DFT results

(11-20) Ca4La surface in R-3m, t_film = 3.8 Å by r2SCAN -> electron work function 2.86 eV
CaPb in P4/mmm, (110) surface, 10.1 Å film by SOGGA -> electron work function 2.91 eV
Co2Al3 in R-3m, (10-11) surface, 4.7 Å film by HSE06 -> electron work function 4.06 eV
(10-10) HfTiGe surface in P-62m, t_film = 18.2 Å by BEEF-vdW -> electron work function 4.00 eV
(11-20) BaNiCu2 surface in R-3m, t_film = 8.3 Å by HISS -> electron work function 2.73 eV
(010) In6Ga2Bi surface in C2/m, t_film = 7.0 Å by PBEsol -> electron work function 4.00 eV
(100) EuNiGe3 surface in I4mm, t_film = 4.3 Å by HSE06 -> electron work function 4.22 eV
(10-11) SrRu2O6 surface in P-31m, t_film = 13.5 Å by HSEsol -> electron work function 5.19 eV
Sc6FeZn5 in Immm, (001) surface, 13.7 Å film by PBEsol -> electron work function 3.81 eV
Ti2SnN, (11-20) film, about 8 Å thick (on the ordered crystal's own axes), with Pb for the outermost Sn by SOGGA -> electron work function 3.53 eV
(0001) ScHf2Zr4 surface in R-3m, t_film = 17.9 Å by PBEsol -> electron work function 4.39 eV
(100) Fe2Co2Ni surface in I4mm, t_film = 7.4 Å by r2SCAN -> electron work function 4.29 eV
Mg5Rh6Bi, (010)-cut slab, roughly 13 Å in thickness, a {110} face of the cubic parent, outermost magnesium substituted with cadmium by r2SCAN -> electron work function 4.52 eV
(100) HfPtPdCu surface in I-4m2, t_film = 7.9 Å by r2SCAN -> electron work function 4.51 eV
(11-20) BaPdGe2 surface in R-3m, t_film = 6.4 Å by r2SCAN -> electron work function 3.25 eV
(111) YbPt3 surface in Pm-3m, t_film = 7.0 Å by HSE06 -> electron work function 4.35 eV
MnCo3Ga4 in P4/mmm, (110) surface, 7.9 Å film by HSEsol (remark: doubtful) -> electron work function 4.37 eV
(100) W2RuNi surface in I4/mmm, t_film = 3.8 Å by r2SCAN -> electron work function 4.36 eV
(110) Hf3MnIr2 surface in P4/mmm, t_film = 9.2 Å by HSE03 -> electron work function 4.06 eV
(101) Zr4PdAg surface in P4/mmm, t_film = 12.6 Å by HSE06 -> electron work function 3.19 eV
ZrTaC2 in P4/nmm, (100) surface, 6.4 Å film by vdW-DF-cx -> electron work function 3.39 eV
(101) NiGe4 surface in P4/nbm, t_film = 3.8 Å by PBEsol -> electron work function 4.76 eV
(100) In5PAs4 surface in I4/mmm, t_film = 6.0 Å by r²SCAN+SOC -> electron work function 4.70 eV
(10-10) RhGe4 surface in P3121, t_film = 8.9 Å by r2SCAN -> electron work function 4.55 eV
(110) SnTe3 surface in P4/mmm, t_film = 15.7 Å by LDA (remark: doubtful) -> electron work function 4.81 eV
(111) Hf6Zr2N surface in Fm-3m, t_film = 5.1 Å by r²SCAN+SOC -> electron work function 4.32 eV
(100) Ba2Ag surface in I4/mmm, t_film = 12.2 Å by PBEsol -> electron work function 2.72 eV
SnSi4C3Ge2 in Imm2, free-standing 2D crystal, 1L by rev-vdW-DF2 (remark: doubtful) -> electron work function 4.32 eV
Zr2Ge, (100)-cut slab, approximately 8 Å thick, with Sb on the outermost Ge sites by HSE06 -> electron work function 3.73 eV
NiCu4Al5 in P4/mmm, (101) surface, 8.7 Å film by HSE06 -> electron work function 4.40 eV
Pd4In3Al in P4/mmm, (110) surface, 4.4 Å film by HSE06 -> electron work function 4.51 eV
(11-20) InSn3 surface in P-6m2, t_film = 9.9 Å by r2SCAN (remark: doubtful) -> electron work function 4.08 eV